First-principles data

Task: estimate the LAK on r2SCAN geometries result for an O atom (neighbours Ga at 1.88 Å (which has 4 O), Zn at 1.96 Å (3 O), Zn at 2.06 Å (4 O), Zn at 2.17 Å (4 O); 2.98 Å from the defect) at an O vacancy holding one H (charge -1; as H on metal; the missing O was bonded to 1 In, 1 Ga and 2 Zn; nearest metals Zn at 2.0 Å, Ga at 2.0 Å, In at 2.1 Å, Zn at 2.3 Å and Zn at 3.4 Å) in a-In–Ga–Zn–O with cation ratio In:Ga:Zn = 1:1:2 (remark: such values missed their lab check; a learned potential made the glass; it may ionize in a larger cell; metals trap two of the electrons, and in HSE06 such forms are almost never as stable as charge +1).
Answer: ¹⁷O quadrupolar coupling constant C_Q 2.42 MHz and quadrupolar asymmetry parameter ηQ 0.46